First-principles data

When Li2Cu2TiS4 (space group I-42m) is calculated with DFT (LDA), the computed band gap is 1.58 eV.
We ran DFT-PBEsol on Ca3Mg7Zn2 (space group C2/m) and found that its unit-cell parameter a is 10.49 Å, its b-axis length is 6.059 Å and its unit-cell edge length c is 10.02 Å.